DFT results

r2SCAN+rVV10 gives dicarbonyl(methylcyclopentadienyl)(nitrosyl)molybdenum adsorbed on a full inhibitor layer of (dimethylamino)trimethylsilane (bound by SiMe3(NMe2) + H* → SiC3H9* + C2H7N; 2.8 per nm²), less one molecule per cell, on amorphous SiO₂ film surface with an areal OH density of 4.1/nm² (1.45 nm² surface unit cell) (remark: one patch of a glass that a learned potential made; the slab has a lower form) a d(H_ads–O_surf), shortest of 2.41 Å, a h(Mo) of the precursor above the uppermost heavy atom of the unperturbed layer of 1.1 Å and a Bader charge of the adsorbate of -0.01 e.

r2SCAN+rVV10 predicts that H2 adsorbed on O-Ru(C₆H₆)(chd·H)*-modified a-Al₂O₃ (7.2 OH per square nanometre), the chemisorbed product of O-H* + Ru(C₆H₆)(chd) → O-Ru(C₆H₆)(chd·H)* (1.11 nm² surface unit cell) (remark: one patch of a glass that a learned potential made; the slab has a lower form) has a d(H_ads–O_surf), shortest of 2.74 Å and a Bader charge of the adsorbate of -0.01 e.

r2SCAN+rVV10 gives H2 adsorbed on TiN(111), with a full layer of O in the places of the next N, and H on one O in three, carrying the product of O-H* + Ru(EtCp)2 → O-Ru(EtCp)* + EtCpH (0.93 nm² surface unit cell) (remark: the precursor's own reaction is doubtful; the reference surface relaxed to a lower form) a d(H_ads–O_surf), shortest of 2.45 Å and a Bader charge of the adsorbate of 0.00 e.

r2SCAN+rVV10 predicts that H2 adsorbed on amorphous HfO₂ with 6.7 OH per nm² after the reaction O-H* + MoCp2H2 → O-MoH(C₅H₅)₂* + H₂ (1.19 nm² surface unit cell) (remark: one patch of a glass that a learned potential made; the reference surface relaxed to a lower form) has a d(H_ads–O_surf), shortest of 2.45 Å and a Bader charge of the adsorbate of -0.01 e.

r2SCAN+rVV10 gives H2 adsorbed on a full inhibitor layer of acetic acid (bound by AcOH + OH* → C2H3O2* + H2O; 3.4 per nm²) on model native oxide of W: a-WO₃, 4.1 OH nm⁻² (1.46 nm² surface unit cell) (remark: one patch of a glass that a learned potential made; the reference surface relaxed to a lower form) a d(H_ads–O_surf), shortest of 2.83 Å and a Bader charge of the adsorbate of 0.01 e.

r2SCAN+rVV10 gives H2 adsorbed on wurtzite CoO(0001) with 5.7 bridging OH per nm² (a model of cobalt's native oxide), carrying the product of O-H* + Mo(NMe2)4 → O-Mo(NMe2)3* + HNMe2 (1.40 nm² cell) (remark: the precursor's own reaction is doubtful; the reference surface relaxed to a lower form) a d(H_ads–O_surf), shortest of 2.47 Å and a Bader charge of the adsorbate of -0.01 e.

r2SCAN+rVV10 gives H2 adsorbed on amorphous Si3N4 with 4.3 NH2 and 4.3 NH per nm², carrying the product of N-H* + MoO2(acac)2 → N-MoO2(acac)* + Hacac (2.33 nm² cell) (remark: one patch of a glass that a learned potential made; the precursor's own reaction is doubtful; the reference surface relaxed to a lower form; the slab has a lower form) a d(H_ads–O_surf), shortest of 2.82 Å and a Bader charge of the adsorbate of 0.00 e.